First-principles data

Compound, Symmetry, Method, Result
Y₂InS, R3m, r2SCAN+rVV10, mean Bader basin volume (Y) 17.7 Å³; mean Bader basin volume (In) 38.5 Å³; mean Bader basin volume (S) 26.0 Å³
CuTe₂Br, P2₁/c, r2SCAN+rVV10, electron mass within layers 0.95 m_e; electron density of states mass 0.78 m_e; effective density of conduction states at 300 K 1.7e+19 per cm³; distance to the next conduction band 0.23 eV; hole mass 1.5 m_e; hole mass within layers 1.4 m_e
Ca₆Ag₁₆P, Im3̄m, DFT-r2SCAN, interband ε2 (3 eV) 4.2; interband ε2 (5 eV) 3.7
Tl2CaSnO6, R3, DFT-r2SCAN, electron mass (in the ab plane) 0.25 m_e; electron mass (along c) 0.27 m_e
K₂N₂Se, C2/c, r2SCAN+rVV10, electron mass (at 10° from [10−1]) 1.2 m_e; electron mass (along b) 1.6 m_e; electron mass (at 10° from [101]) 1.6 m_e
KIn(TeO₃)₂, Pnma, DFT-r2SCAN, mean Bader charge (K) 0.87 e; mean Bader charge (In) 2.06 e; mean Bader charge (Te) 2.29 e; mean Bader charge (O) -1.25 e
Zr₂CrPd, P4/mmm, DFT-r2SCAN, colour CIELAB (L*) 80; colour CIELAB (a*) -3; colour CIELAB (b*) 8; colour CIELAB (C*) 9
Sr₃PdPt₆B₂, R3̄m, DFT-r2SCAN, states at Fermi level with spin-orbit coupling 0.19 per eV per atom
Ta3C, R-3m, DFT-r2SCAN, permittivity at 633 nm (ε1) 1.1; permittivity at 633 nm (ε2) 19
Gd2(CN2)NI, Cmmm, r2SCAN shifted to the HSE06 gap, refractive index at 589 nm (along a) 2.39; refractive index at 589 nm (along b) 2.53; refractive index at 589 nm (along c) 2.37
Ni₃OF₅, Amm2, DFT-HSE06, calculated band gap 2.60 eV
Sc₃Ni₃Al, Cmcm, DFT-r2SCAN, mean Bader basin volume (Sc) 11.7 Å³; mean Bader basin volume (Ni) 21.9 Å³; mean Bader basin volume (Al) 12.5 Å³
Zn₂Ga₂O₅, R3m, DFT-r2SCAN, elastic constant (C11) 261 GPa; elastic constant (C12) 180 GPa; elastic constant (C13) 116 GPa; elastic constant (C33) 311 GPa; elastic constant (C44) 51.2 GPa; elastic constant (C14) 6.5 GPa
ScMgZn₆, Amm2, DFT-r2SCAN, interband ε2 (0.5 eV) 95; interband ε2 (0.75 eV) 67; interband ε2 (1 eV) 47; interband ε2 (1.25 eV) 44; interband ε2 (1.5 eV) 33; interband ε2 (2 eV) 28
MgPd₄Sn₃, I4/mmm, DFT-r2SCAN, "electrons per atom (filled shells, Pd 4d) 9.5; band centre from the Fermi level (filled shells, Pd 4d) -3.42 eV; electrons per atom (filled shells, Sn 5s) 1.4; band centre from the Fermi level (filled shells, Sn 5s) -7.80 eV; electrons per atom (filled shells, Sn 5p) 2.7; band centre from the Fermi level (filled shells, Sn 5p) -3.94 eV"
KZn₂UCl₈, R3̄, r2SCAN+U shifted to the HSE06 gap, refractive index at long wavelengths 1.74; electronic permittivity 3.04; refractive index at 589 nm 1.78; birefringence at long wavelengths 0.016; birefringence at 589 nm 0.019; Abbe number 23
Na₂BaPbCl₆, R3, r2SCAN+rVV10, calculated least direct gap with spin-orbit coupling 3.98 eV
ScNi8P2, C2/m, DFT-r2SCAN, nearest neighbours (Ni–P) 2.13 Å; nearest neighbours (Sc–P) 2.81 Å
Sr2CaAg9, R-3m, DFT-r2SCAN, daylight through a 10 nm film 50 %; width of hyperbolic range 0.00 eV; mean interband ε2 from 800 to 2500 nm 44
GdTe2, P4/nmm, r2SCAN+rVV10, mean Bader basin volume (Gd) 18.5 Å³; mean Bader basin volume (Te) 34.7 Å³
double perovskite Ba₂CdWO₆, Fm3̄m, DFT-r2SCAN, distance to the next valence band 0.00 eV
BaSn3O4, P-62c, r2SCAN+SOC, r2SCAN gap with the coupling 2.17 eV
AgAlSeS, Cc, DFT-HSE06, calculated band gap 2.69 eV
Sc₃C₂Br, P6₃/mmc, DFT-r2SCAN, electron mass (in the ab plane) 0.45 m_e; electron mass (along c) 1.7 m_e